Simulation summary

SCAN+rVV10 gives MnReB8 (P2/m, monoclinic) (on the lattice of MnFeB8) a computed band gap of 0.0 eV.

DFT (r2SCAN) predicts that Fe4P5O13 (P-1) (remark: not the ground state) has a computed band gap of 0.0 eV.

DFT (r2SCAN) predicts that Sc2PbZrO6 (R3, rhombohedral) has an average electron effective mass of 1.34 m_0.

DFT (r2SCAN) gives MgPb3Se2Te2 (R3m, rhombohedral) (-1% biaxial strain in the (10-10) plane) a direction-averaged hole mass m_h (harmonic mean) of 0.172 m_0, an energy relative to the unstrained structure of 1.467 meV atom⁻¹ and a mean in-plane stress (negative in compression) of -0.769 GPa.

hybrid DFT (HSE06) gives NaLaZr2O6 (R3, rhombohedral) (-1.5% uniaxial strain along [1-100]) a computed smallest valence-to-conduction band gap at the same k-point of 5.658 eV, an energy relative to the unstrained structure of 2.094 meV atom⁻¹ and a uniaxial stress (tension positive) of -3.160 GPa.

DFT (PBEsol) predicts that Ba2PbZr3O9 (C2, monoclinic) (+2.4% biaxial strain in the (100) plane) (remark: doubtful) has a direction-averaged hole mass m_h (harmonic mean) of 1.107 m_0.

HISS+SOC gives Pd6AuLi (P4/mmm, tetragonal) a computed band gap of 0.0 eV.

DFT (PBEsol) predicts that GdCuF6 (R-3m, rhombohedral) has an average volume per atom of 11 A^3/atom.

DFT (PBEsol) predicts that PbRuO3 (Pnma, orthorhombic) (at 4 GPa) has an average volume per atom of 12 A^3/atom.

TASK gives BeAu2F4 (I-42m, tetragonal) a computed smallest valence-to-conduction band gap at the same k-point of 0.353 eV.

hybrid DFT (HSE06) gives PbZn4S5 (I4/mmm, tetragonal) (remark: doubtful: it includes the strain energy of another functional's geometry) an E_form of -0.5 eV per atom.

DFT (PBEsol) gives Hf2TiVO8 (Pmmn) an E_form of -3.2 eV per atom.